r2SCAN+SOC run on V₃Pd₄ (space group P6/mmm) finished: formation energy from the elements = -0.2 eV per atom
r2SCAN meta-GGA run on Ti₂IrSi₅ (space group C222) finished: mean atomic volume = 14 Å³/atom
HISS run on Ti2HfNi (space group P4/mmm) finished: mean atomic volume = 16 Å³/atom
r2SCAN meta-GGA run on Sr2CdP2 (space group Cmc21) (remark: without LO-TO splitting) finished: highest Γ-point phonon frequency = 264 1/cm
HSE06 hybrid DFT run on Ba2SrAs2 (space group P-3m1), +1.5% biaxial strain in the (0001) plane finished: frequency of the lowest Γ-point optical mode (negative values denote imaginary frequencies) = 71.46 1/cm
DFT-LDA run on InGa₄Sb₃As₂ (space group R3m) finished: formation energy from the elements = -0.1 eV per atom
DFT (PBEsol) run on YTeH (space group P6̄m2), -2.4% [0001] uniaxial strain finished: E_strain = 4.780 meV/atom, tension-positive uniaxial stress = -3.359 GPa
r2SCAN meta-GGA run on Cs₂TeI₄ (space group I4/mmm) finished: calculated smallest valence-to-conduction band gap at the same k-point = 1.844 eV
vdW-DF3-opt1 run on BaAg₂SnS₂Se₂ (space group C2) (remark: doubtful: it includes the strain energy of another functional's geometry) finished: formation energy from the elements = -0.8 eV per atom
DFT (PBEsol) run on TaPt₂Cu (space group Pmmm) finished: mean atomic volume = 15 Å³/atom
MS1 run on FePtNi (space group I4mm), under biaxial strain of +2.4% in the (110) plane, other dimensions fixed finished: calculated E_gap = 0.0 eV
HSEsol run on In₂Mg (space group I4/mcm) finished: frequency of the lowest Γ-point optical mode (negative values denote imaginary frequencies) = 21.44 1/cm
PET-OMat-S (machine-learned potential) run on BaTaN₂ (space group R3̄m) finished: formation energy from the elements = -0.9 eV per atom
r2SCAN meta-GGA run on MgCdSnS₃ (space group P3m1), (112̄0) biaxial strain, ε = -0.5% (remark: without LO-TO splitting) finished: highest Γ-point phonon frequency = 299 1/cm
BLYP+U run on HfTiN₂O (space group I4mm), (110) biaxial strain, ε = -0.8% finished: E_strain = 2.269 meV/atom, direction-averaged in-plane stress σ_ip (positive for tension) = -2.795 GPa
r2SCAN+rVV10 run on TaSnS₂Se₂ (space group P3m1) finished: mean atomic volume = 22 Å³/atom